According to r2SCAN+rVV10, averaged at 300 K, MgGa2S4 in I-4 has a mean hole effective mass mh* of 1.49 m_e.